Simulation summary

ordered Hf0.25Ti0.25Zr0.5O2 (space group I-42m, No. 121), neutral O self-interstitial, relative to the pure elements, supercell of 24 atoms | DFT-PBEsol | formation energy E_f 1.7 eV
GePdPtSi (space group Pmc21, No. 26) | LAK | calculated VBM–CBM gap 0.0 eV
RuSiTi (space group Pnma, No. 62), (001) face, film thickness 3.6 Å | DFT-PBE | avg. NN distance rNN 2.426 Å | film thickness measured between the outermost atomic centers 2.343 Å | minimum distance between any two atoms 2.382 Å
CuAl3 (space group P4/mmm), Sn substituting for Al (next to 12 Al), 1 in 24 | PBEsol+D3(BJ) | electronic DOS in a window of about ±0.4 eV centered on the Fermi energy 0.336 states/eV per atom
Al2CuRh (space group P4/mmm, No. 123) | PET-OMat-S (machine-learned potential) | K0 147 GPa
CNNb2 (space group Imm2, No. 44), (100) face, film thickness 4.5 Å | DFT-PBEsol | γ_surf 3.1 J/m²
ordered Hf0.5Zr0.5SiO4 (space group I-4, No. 82) | DFT-r2SCAN (remark: doubtful: it includes the strain energy of another functional's geometry) | formation energy from the elements -3.4 eV/atom
InGaTe2 (space group P-6m2), Pb substituting for Ga, 1 in 8 | PBE+D3(BJ) (remark: doubtful: the moment doesn't fit the electron count, so bands are partly filled on this k-mesh) | net spin magnetisation per cell 0.557 Bohr magnetons | largest local magnetic moment (spin contribution) 0.074 Bohr magnetons
Ga3Al2As2Sb3 (space group R3m) | DFT (LDA) (remark: doubtful: it includes the strain energy of another functional's geometry) | formation energy from the elements -0.2 eV/atom
ordered Ge1.5Si1.5N4 (space group Pm, No. 6), neutral vacant Si site (site 3 of 3), relative to the pure elements, supercell of 28 atoms | rSCAN (remark: doubtful: it includes the strain energy of another functional's geometry) | formation energy E_f 11.6 eV
In5Al3Te8 (space group C2) | PET-OMat-S (machine-learned potential) | ΘD (elastic) 158.1 K
ordered NaAgSe0.5Te0.5 (space group P4mm, No. 99), As dopant on a Se site, sublattice concentration 1/4 | DFT-r2SCAN | a-axis length 4.365 Å | c-axis lattice parameter 7.425 Å | mean distance between the dopant and its 9 nearest neighbours 2.927 Å | relative variation of the volume per atom -0.078 %
Br12Ir2MnTi (space group C2, No. 5) | DFT (LDA) | net magnetic moment μ 0.3 μ_B/atom
palladium monosilicide (PdSi) (space group P213, No. 198), Ge dopant on a Si site, sublattice concentration 1/16 | DFT-r2SCAN | a-axis length 4.857 Å | mean distance between the dopant and its 13 nearest neighbours 2.842 Å | relative variation of the volume per atom 0.751 %
thorium dodecaboride (ThB12) (space group Fm-3m, No. 225), (001) face, film thickness 3.8 Å | r²SCAN+SOC | γ_surf 3.4 J/m²
otavite (cadmium(II) carbonate) | mBJ | calculated widest band gap in the vicinity of the Fermi level 5.484 eV | calculated highest occupied to lowest unoccupied eigenvalue gap 5.484 eV